formula	functional	valence offset (film less substrate) [eV]	conduction offset (film less substrate) [eV]
Fm-3m KI(110)/Fm-3m PbS(100)	r²SCAN+rVV10 with HSE06 band edges	-1.96	2.31